compound; symmetry; theory; result
Sn2AsP; R3m, rhombohedral; r2SCAN+rVV10; "electron DOS effective mass 0.83 m0; effective density of states in the conduction band at 300 K 1.9e+19 per cm³; E_CB2 − E_CB1 1.12 eV; hole eff. mass 0.45 m0; hole DOS effective mass 1.9 m0; VB effective density of states at 300 K 6.3e+19 per cm³"
KPbFe2Cl8; P1, triclinic; r2SCAN+U+rVV10; "electron DOS effective mass 25 m0; effective density of states in the conduction band at 300 K 3.1e+21 per cm³; spacing of the two lowest conduction bands in the spin channel of the CBM 0.04 eV; hole DOS effective mass 16 m0; VB effective density of states at 300 K 1.6e+21 per cm³; ΔE to next VB (same spin) 0.84 eV"
SrAsF5; Pbcm, orthorhombic; r2SCAN meta-GGA; "electron DOS effective mass 1.3 m0; effective density of states in the conduction band at 300 K 3.7e+19 per cm³; E_CB2 − E_CB1 0.07 eV; hole eff. mass 3.1 m0; hole DOS effective mass 3.6 m0; VB effective density of states at 300 K 1.7e+20 per cm³"
CuSb2F8; C2/m, monoclinic; r2SCAN+rVV10; "electron DOS effective mass 16 m0; effective density of states in the conduction band at 300 K 1.6e+21 per cm³; spacing of the two lowest conduction bands in the spin channel of the CBM 2.97 eV; hole eff. mass 5.8 m0; hole DOS effective mass 14 m0; VB effective density of states at 300 K 1.3e+21 per cm³"
Pb2Cu7(AsO4)6; P-1, triclinic; r2SCAN meta-GGA; "electron DOS effective mass 3.8 m0; effective density of states in the conduction band at 300 K 1.9e+20 per cm³; spacing of the two lowest conduction bands in the spin channel of the CBM 0.04 eV; exchange splitting between the conduction band minima of the two spin channels 0.10 eV; hole eff. mass 16 m0; hole DOS effective mass 8.3 m0"
CsCuIBr6; P1, triclinic; r2SCAN+rVV10; "electron DOS effective mass 9.9 m0; effective density of states in the conduction band at 300 K 7.8e+20 per cm³; spacing of the two lowest conduction bands in the spin channel of the CBM 0.88 eV; hole eff. mass 6.7 m0; hole DOS effective mass 7.3 m0; VB effective density of states at 300 K 5e+20 per cm³"
CsK2RhO4; I-42m; r2SCAN meta-GGA; "electron DOS effective mass 12 m0; effective density of states in the conduction band at 300 K 1.1e+21 per cm³; E_CB2 − E_CB1 0.00 eV; hole eff. mass 8.3 m0; hole DOS effective mass 14 m0; VB effective density of states at 300 K 1.4e+21 per cm³"
CaIrVO6; C2/c, monoclinic; r2SCAN meta-GGA; "electron DOS effective mass 5.2 m0; effective density of states in the conduction band at 300 K 3e+20 per cm³; spacing of the two lowest conduction bands in the spin channel of the CBM 0.01 eV; hole eff. mass 4.8 m0; hole DOS effective mass 8.7 m0; VB effective density of states at 300 K 6.5e+20 per cm³"
KRhPbH6; F-43m, cubic; r2SCAN meta-GGA; "electron DOS effective mass 1.1 m0; effective density of states in the conduction band at 300 K 2.9e+19 per cm³; E_CB2 − E_CB1 2.72 eV; hole eff. mass 1.5 m0; hole DOS effective mass 5.0 m0; VB effective density of states at 300 K 2.8e+20 per cm³"
KNaMoO2F4; P4/nmm, tetragonal; r2SCAN meta-GGA; "electron DOS effective mass 14 m0; effective density of states in the conduction band at 300 K 1.4e+21 per cm³; E_CB2 − E_CB1 0.00 eV; hole eff. mass 7.1 m0; hole DOS effective mass 11 m0; VB effective density of states at 300 K 9.3e+20 per cm³"
Ac(CN2)F; P21/m; r2SCAN meta-GGA; "electron DOS effective mass 0.94 m0; effective density of states in the conduction band at 300 K 2.3e+19 per cm³; E_CB2 − E_CB1 1.08 eV; hole eff. mass 1.2 m0; hole DOS effective mass 1.5 m0; VB effective density of states at 300 K 4.8e+19 per cm³"
BaAu2SnSeS3; P1, triclinic; r2SCAN+rVV10; "electron DOS effective mass 0.40 m0; effective density of states in the conduction band at 300 K 6.3e+18 per cm³; E_CB2 − E_CB1 1.26 eV; hole eff. mass 0.56 m0; hole DOS effective mass 0.70 m0; VB effective density of states at 300 K 1.5e+19 per cm³"
HgCd2F6; P42/mnm; r2SCAN meta-GGA; "electron DOS effective mass 0.45 m0; effective density of states in the conduction band at 300 K 7.5e+18 per cm³; E_CB2 − E_CB1 1.40 eV; hole eff. mass 3.6 m0; hole DOS effective mass 14 m0; VB effective density of states at 300 K 1.4e+21 per cm³"
C15H9F5N2O2; P-1, triclinic; r2SCAN+rVV10; "electron DOS effective mass 12 m0; effective density of states in the conduction band at 300 K 1.1e+21 per cm³; E_CB2 − E_CB1 0.00 eV; hole eff. mass 26 m0; hole DOS effective mass 15 m0; VB effective density of states at 300 K 1.5e+21 per cm³"
C14H8Cl2O2; P2/c, monoclinic; r2SCAN+rVV10; "electron DOS effective mass 6.7 m0; effective density of states in the conduction band at 300 K 4.4e+20 per cm³; E_CB2 − E_CB1 0.00 eV; hole eff. mass 17 m0; hole DOS effective mass 9.7 m0; VB effective density of states at 300 K 7.6e+20 per cm³"
benitoite (BaTiSi3O9); -; r2SCAN meta-GGA; "electron DOS effective mass 13 m0; effective density of states in the conduction band at 300 K 1.2e+21 per cm³; E_CB2 − E_CB1 0.01 eV; hole eff. mass 2.7 m0; hole DOS effective mass 7.1 m0; VB effective density of states at 300 K 4.8e+20 per cm³"
olivine LiCdPO4; -; r2SCAN meta-GGA; "electron DOS effective mass 0.47 m0; effective density of states in the conduction band at 300 K 8.1e+18 per cm³; E_CB2 − E_CB1 1.32 eV; hole eff. mass 3.2 m0; hole DOS effective mass 7.1 m0; VB effective density of states at 300 K 4.8e+20 per cm³"
Mg2PSe; Cm, monoclinic; r2SCAN meta-GGA; "electron DOS effective mass 0.32 m0; effective density of states in the conduction band at 300 K 4.6e+18 per cm³; E_CB2 − E_CB1 0.93 eV; hole eff. mass 1.0 m0; hole DOS effective mass 4.1 m0; VB effective density of states at 300 K 2.1e+20 per cm³"
C12H11Cl2N5O2; P-1, triclinic; r2SCAN+rVV10; "electron DOS effective mass 13 m0; effective density of states in the conduction band at 300 K 1.1e+21 per cm³; E_CB2 − E_CB1 0.00 eV; hole eff. mass 8.2 m0; hole DOS effective mass 6.9 m0; VB effective density of states at 300 K 4.6e+20 per cm³"
Zn4O(AsO4)2; P21/c; r2SCAN meta-GGA; "electron DOS effective mass 0.31 m0; effective density of states in the conduction band at 300 K 4.3e+18 per cm³; E_CB2 − E_CB1 2.40 eV; hole eff. mass 3.0 m0; hole DOS effective mass 5.7 m0; VB effective density of states at 300 K 3.4e+20 per cm³"
K2NpI6; R-3, rhombohedral; r2SCAN+rVV10; "electron DOS effective mass 10 m0; effective density of states in the conduction band at 300 K 8.2e+20 per cm³; spacing of the two lowest conduction bands in the spin channel of the CBM 0.00 eV; hole eff. mass 9.5 m0; hole DOS effective mass 12 m0; VB effective density of states at 300 K 1.1e+21 per cm³"
C13H12F3IN2; P-1, triclinic; r2SCAN+rVV10; "electron DOS effective mass 13 m0; effective density of states in the conduction band at 300 K 1.2e+21 per cm³; E_CB2 − E_CB1 0.00 eV; hole eff. mass 18 m0; hole DOS effective mass 9.5 m0; VB effective density of states at 300 K 7.3e+20 per cm³"
SrCaV(PO4)2; P-1; r2SCAN+U; "electron DOS effective mass 0.70 m0; effective density of states in the conduction band at 300 K 1.5e+19 per cm³; spacing of the two lowest conduction bands in the spin channel of the CBM 0.27 eV; hole DOS effective mass 30 m0; VB effective density of states at 300 K 4.1e+21 per cm³; ΔE to next VB (same spin) 0.00 eV"
SrSnS3; R-3, rhombohedral; r2SCAN+rVV10; "electron DOS effective mass 0.76 m0; effective density of states in the conduction band at 300 K 1.6e+19 per cm³; E_CB2 − E_CB1 0.45 eV; hole eff. mass 2.4 m0; hole DOS effective mass 8.8 m0; VB effective density of states at 300 K 6.6e+20 per cm³"